First-principles data

ilmenite-type MnZnO3 by r²SCAN+U => equilibrium crystal shape (ECS) elongation 1, Wulff shape flatness 2.17, fraction of the Wulff shape covered by the predominant {hkl} family 36 %, area-weighted mean surface energy from the Wulff construction 1.08 J/m2, formation energy ΔEf for a 5 nm crystallite -1.728 eV per atom, sphericity (Wulff construction) 0.85
Ba9In3O2 (P-3m1) by r²SCAN+rVV10 => equilibrium crystal shape (ECS) elongation 1.12, Wulff shape flatness 1, fraction of the Wulff shape covered by the predominant {hkl} family 34 %, area-weighted mean surface energy from the Wulff construction 0.51 J/m2, formation energy ΔEf for a 5 nm crystallite -0.954 eV per atom, sphericity (Wulff construction) 0.96
Hf3Te4 (P6_3/m) by r²SCAN+rVV10 => equilibrium crystal shape (ECS) elongation 1.16, Wulff shape flatness 1, fraction of the Wulff shape covered by the predominant {hkl} family 53 %, area-weighted mean surface energy from the Wulff construction 0.76 J/m2, formation energy ΔEf for a 5 nm crystallite -0.702 eV per atom, sphericity (Wulff construction) 0.96
Fe2Ti4As3 (Amm2) by r2SCAN meta-GGA => equilibrium crystal shape (ECS) elongation 1.02, Wulff shape flatness 1.11, area-weighted mean surface energy from the Wulff construction 1.571 J/m2, formation energy ΔEf for a 5 nm crystallite -0.574 eV per atom, sphericity (Wulff construction) 0.95
ullmannite-type PdSbS by r²SCAN+rVV10 => equilibrium crystal shape (ECS) elongation 1, Wulff shape flatness 1, area-weighted mean surface energy from the Wulff construction 0.733 J/m2, formation energy ΔEf for a 5 nm crystallite -0.333 eV per atom
LaB12 (Fm-3m) by r2SCAN meta-GGA => equilibrium crystal shape (ECS) elongation 1, Wulff shape flatness 1, area-weighted mean surface energy from the Wulff construction 2.32 J/m2, formation energy ΔEf for a 5 nm crystallite -0.038 eV per atom, sphericity (Wulff construction) 0.98, contribution of {100} to the surface area of the equilibrium crystal shape (ECS) 0.0 %
Nb5Pd4P4 (I4/m) by r2SCAN meta-GGA => equilibrium crystal shape (ECS) elongation 1.18, Wulff shape flatness 1, fraction of the Wulff shape covered by the predominant {hkl} family 24 %, area-weighted mean surface energy from the Wulff construction 1.72 J/m2, formation energy ΔEf for a 5 nm crystallite -0.617 eV per atom, sphericity (Wulff construction) 0.95
Ga3AuCe (I4mm) by r²SCAN+rVV10 => equilibrium crystal shape (ECS) elongation 1.19, Wulff shape flatness 1, area-weighted mean surface energy from the Wulff construction 1.26 J/m2, formation energy ΔEf for a 5 nm crystallite -0.465 eV per atom, sphericity (Wulff construction) 0.94, contribution of {001} to the surface area of the equilibrium crystal shape (ECS) 0.0 %
Gd3ZrO (Pm-3m) by r2SCAN meta-GGA => equilibrium crystal shape (ECS) elongation 1, Wulff shape flatness 1, fraction of the Wulff shape covered by the predominant {hkl} family 48 %, area-weighted mean surface energy from the Wulff construction 1.121 J/m2, formation energy ΔEf for a 5 nm crystallite -0.908 eV per atom, sphericity (Wulff construction) 0.94
Laves phase Ni3Ti2Si by r2SCAN meta-GGA => equilibrium crystal shape (ECS) elongation 1, Wulff shape flatness 1.1, area-weighted mean surface energy from the Wulff construction 2.35 J/m2, formation energy ΔEf for a 5 nm crystallite -0.413 eV per atom, sphericity (Wulff construction) 0.98
NpBi6O12 (R-3) by r2SCAN meta-GGA => equilibrium crystal shape (ECS) elongation 2.25, Wulff shape flatness 1, fraction of the Wulff shape covered by the predominant {hkl} family 76 %, area-weighted mean surface energy from the Wulff construction 0.34 J/m2, formation energy ΔEf for a 5 nm crystallite -1.643 eV per atom, sphericity (Wulff construction) 0.836
Tl2YBa (P4/mmm) by r²SCAN+rVV10 => equilibrium crystal shape (ECS) elongation 1, Wulff shape flatness 1.051, fraction of the Wulff shape covered by the predominant {hkl} family 26 %, area-weighted mean surface energy from the Wulff construction 0.78 J/m2, formation energy ΔEf for a 5 nm crystallite -0.329 eV per atom, sphericity (Wulff construction) 0.95